Calculated properties

F-terminated amorphous Al2O3 (7.2 F nm⁻²), reaction Hf(OtBu)4 → Hf(OtBu)3* + OtBu* (Hf(OtBu)4 = tetrakis(tert-butoxo)hafnium), 2.22 nm² supercell, gas pressure 10 Pa; transition-state theory on HSE06-D3(BJ)//r2SCAN+rVV10 (remark: r2SCAN+rVV10 missed its lab check on sticking probabilities; a higher saddle may lie on the way; an unconfirmed saddle; one patch of a glass that a learned potential made; the slab has a lower form; with estimated vibrations); log10(k_rev/s⁻¹) at 250 °C -2.1; decadic logarithm of the reaction probability per incident molecule at 250 °C 0.0
bare W(110), Hf(NO3)4 adsorbed on a full inhibitor layer of butanethiol (bound by BuSH → C4H9S* + ½ H2; 6.1 per nm²), 1.48 nm² cell; r2SCAN+rVV10 (remark: the adsorbed precursor is ionized, so this holds only at about one per cell); minimum O(molecule)–H(inhibitor) distance 2.54 angstrom; precursor Hf height above the top non-hydrogen atom of the undisturbed layer 3.8 angstrom; Bader net charge of the adsorbate -0.43 e
clean TiN (100) facet, reaction [C4H6O2]H* + RuO4 → [C4H6O2]ORuO2(OH)* at a full inhibitor layer of butanoic acid (bound by nPrCOOH → C4H7O2* + ½ H2; 5.6 per nm²), supercell area of 1.78 nm²; rev-vdW-DF2//r2SCAN+rVV10 (remark: not checked against measurements; an unconfirmed saddle; its electronic state is in doubt; the adsorbed precursor is ionized, so this holds only at about one per cell); E_TS − E_IS, with the adsorbed state as initial state (IS) 1.48 eV
bare Ru(0001), reaction CCTBA → C12H9Co2O6* + H* (by C-H scission; CCTBA = dicobalt hexacarbonyl tert-butylacetylene) at a full inhibitor layer of (dimethylamino)trimethylsilane (bound by SiMe3(NMe2) → SiC5H14N* + ½ H2; 1.9 per nm²), less one molecule per cell,, 1.57 nm² cell, gas at 10 Pa; transition-state theory on optB88-vdW//r2SCAN+rVV10 (remark: not checked against measurements; an unconfirmed saddle; with estimated vibrations); Arrhenius activation energy of the reaction from the adsorbed state at 250 °C 0.17 eV; base-10 logarithm of the unimolecular rate constant from the adsorbed state in s⁻¹ at 250 °C 11.5; log10(k_rev/s⁻¹) at 250 °C 6.7; decadic logarithm of the reaction probability per incident molecule at 250 °C 0.0
amorphous HfO2 with 6.7 OH per nm², reaction [C6H6N]* + Hf(OiPr)4 → OiPr* + [C6H6N]Hf(OiPr)3 (Hf(OiPr)4 = tetraisopropoxohafnium) at a full inhibitor layer of aniline (bound by aniline + OH* → C6H6N* + H2O; 4.2 per nm²), 1.19 nm² cell; HSE06-D3(BJ)//r2SCAN+rVV10 (remark: not checked against measurements; from a constrained structure, not a true saddle; one patch of a glass that a learned potential made); apparent barrier (transition state vs. separated reactants) 0.82 eV
Cu(110) (clean surface), reaction RuO4 → RuO3* + O*, 1.08 nm² supercell, gas pressure 10 Pa; transition-state theory on rev-vdW-DF2//r2SCAN+rVV10 (remark: this method missed its lab check on sticking probabilities; the product can fall back, so it assumes a further step that takes 1 s); log10(net TOF / s⁻¹) at 150 °C, without competing reactions 3.6; log10(net TOF / s⁻¹) at 250 °C, without competing reactions 3.0; log10(net TOF / s⁻¹) at 350 °C, without competing reactions 2.5; log10(net TOF / s⁻¹) at 450 °C, without competing reactions 2.2
a-SiO2 (4.1 OH/nm²), bis(ethylcyclopentadienyl)ruthenium adsorbed on a full inhibitor layer of phenylphosphonic acid (bound by PhPO3H2 + OH* → PC6H6O3* + H2O; 3.4 per nm²), less one molecule per cell,, supercell area of 1.45 nm²; rev-vdW-DF2//r2SCAN+rVV10 (remark: not checked against measurements; one patch of a glass that a learned potential made; the slab has a lower form); non-dissociative adsorption energy (negative if bound) -0.76 eV
hydroxylated monoclinic ZrO2(-111), with 4.5 bridging OH per nm², carrying the product of O-H* + Mo(NtBu)2(NMe2)2 → O-Mo(NtBu)2(NMe2)* + HNMe2, H2 adsorbed, supercell area of 1.33 nm²; transition-state theory on HSE06-D3(BJ)//r2SCAN+rVV10 (remark: not checked against measurements); Arrhenius parameter E_a of molecular desorption at 250 °C 0.03 eV; common logarithm of k_des in s⁻¹ for the molecularly adsorbed species leaving intact at 150 °C 12.6; common logarithm of k_des in s⁻¹ for the molecularly adsorbed species leaving intact at 250 °C 12.7; common logarithm of k_des in s⁻¹ for the molecularly adsorbed species leaving intact at 350 °C 12.7; common logarithm of k_des in s⁻¹ for the molecularly adsorbed species leaving intact at 450 °C 12.7
bare Mo(110), AlCl3 adsorbed, 1.12 nm² cell; r2SCAN+rVV10; non-dissociative adsorption energy (negative if bound) -2.89 eV
hydroxyl-covered wurtzite ZnO(0001) (bridging OH coverage 5.6 nm⁻²), tricarbonyl(2,3-dimethylbutadiene)ruthenium adsorbed, supercell area of 1.08 nm²; r2SCAN+rVV10 (remark: a lower, reacted state exists; the polar slab has an unscreened field); change in the surface-normal dipole moment per cell on adsorption, positive if its positive end is on the vacuum side -0.23 e Å; vibrational zero-point term in the adsorption energy 0.01 eV; ΔS_ads^harm at 250 °C, 1 bar -191 J/(mol K)
amorphous MoO3 with 4.1 OH per nm² (a model of molybdenum's native oxide), carrying the product of MoOCl4 → MoOCl3* + Cl*, reaction MoOCl3* + H2 → MoHOCl2* + HCl, supercell area of 1.46 nm²; r2SCAN+rVV10 (remark: not checked against measurements; a higher saddle may lie on the way; a lower path may exist; one patch of a glass that a learned potential made; the precursor's own reaction is doubtful); E_TS − E_IS, with the adsorbed state as initial state (IS) 1.34 eV; apparent barrier (transition state vs. separated reactants) 1.31 eV
Ta(110) (clean surface), MoCl5 adsorbed on a full inhibitor layer of aniline (bound by aniline → C6H6N* + ½ H2; 2.4 per nm²), less one molecule per cell,, 1.23 nm² supercell, gas pressure 10 Pa; transition-state theory on r2SCAN+rVV10 (remark: not checked against measurements; with estimated vibrations); log10 of the equilibrium fractional coverage by the intact molecule at 400 °C, ignoring reactions 0.0